optB88-vdW//rev-vdW-DF2 run on the reaction Al(CH3)3* → Al(CH3)2* + CH3* on Al/Ni-terminated NiAl(110) precovered with 3.2 PF3 per nm², 0.94 nm² cell (remark: the same calculation in rev-vdW-DF2 missed its lab check on clean surfaces' barriers) finished: reverse activation barrier from the separately adsorbed products = 0.49 eV, ETS relative to the gas-phase reactant = -0.42 eV, ΔEa,app (covered − clean), with gas-phase reference states = 0.30 eV
LAK with a full core hole on r2SCAN geometries run on amorphous In-Ga-O with In:Ga = 1:2, O atom (neighbours Ga at 1.88 Å (which has 4 O), Ga at 1.94 Å (4 O), In at 2.23 Å (6 O), In at 2.31 Å (6 O)), melt-quench model no. 3, without defects, 1 eV smearing, energy calibration from the experimental ZnO peak position (remark: such values missed their lab check; a learned potential made the glass) finished: E_onset (O K-edge, σ = 0.25 Mb) = 533.03 eV, spectral centroid Ec of the oxygen K-edge absorption in the range 528 to 548 eV = 538.45 eV, E_peak (O K-edge XAS, peak 1 of 2) = 534.5 eV, O K-edge absorption peak energy (2nd of 2 peaks) = 537.2 eV
DFT (r2SCAN) run on Al2Ti [Cmmm, No. 65], C_i-V_Al associate, vacancy on the 2d Al site, in a hole beside the vacant site, with the a axis shorter than b (remark: not checked against measurements; probably only metastable against splitting into two defects) finished: formation energy relative to the most stable C site in the extreme Al-rich limit, where a native defect has zero formation energy = 2.38 eV, formation energy relative to the most stable C site in the extreme Ti-rich limit, where a native defect has zero formation energy = 1.61 eV, E_f − E_f,min for C sites at mid-range chemical potentials = 1.99 eV
harmonic transition-state theory on RPBE//rev-vdW-DF2 run on the reaction Ti(CH3)2Cp2* → Ti(cyclo[CCHCHCHCH])(CH3)2(Cp)* + H* on N/Ti-terminated TiN(100) finished: log₁₀(k_−1/s⁻¹), reverse step, per site with θ = 1 for each reacting adsorbate, T = 300 °C = 13.1, log10 of the reaction probability per gas-surface collision at 300 °C = -22.5
DFT (r2SCAN) run on Ni3Si [Pm-3m, No. 221], Cr dissolved, chemical potentials bounded by the elemental phases or spontaneous vacancy formation, competing compounds not considered (remark: this method missed its lab check; this route is in doubt) finished: activation energy for Ni-vacancy-mediated diffusion at equilibrium under Ni-rich conditions, referenced to the most stable site = 2.91 eV, equilibrium activation energy for diffusion by the Ni vacancy mechanism, relative to its most stable site (Si-rich limit) = 2.02 eV
hybrid DFT (HSE06) run on bixbyite In2O3 [Ia-3, No. 206], Ir_In, charge +2, spin 1, on the In site with 6 O at a mean 2.18 Å, about Ci symmetry, nucleus: In with 6 O at 2.12 to 2.28 Å, 3.37 Å from the atom with the most spin, mean of 2 alike (remark: the isotropic part lacks core polarization) finished: A(¹¹⁵In) principal value (smallest in magnitude) = -9.19 MHz, intermediate-magnitude principal value of the ¹¹⁵In hyperfine tensor = -10.2 MHz, A(¹¹⁵In) principal value (largest in magnitude) = -10.4 MHz
rev-vdW-DF2 run on clean Al(111), ordered monolayer of the thiol C12H10S (R-SH → RS* + ½ H2, R = biphenyl-4-yl), surface density 4.84 molecules per nm², 2 in each cell (remark: not checked against measurements) finished: φ (uncoated substrate) = 4.24 eV
PBEsol on HSE06 geometries run on HfSiO4 [I41/amd, No. 141], F_O-P_Si associate, charge -1, spin 1/2, about C1 symmetry, nucleus: O with 1 P at 1.78 Å and 2 Hf at 2.04 to 2.08 Å, 1.78 Å from the atom with the most spin (remark: this charge is never the stable one) finished: isotropic part of the ¹⁷O hyperfine tensor = -109 MHz, ¹⁷O anisotropic hfi parameter (A∥ − a)/2 = -17.6 MHz, integrated spin magnetization in the atom's Voronoi volume = 0.122 electrons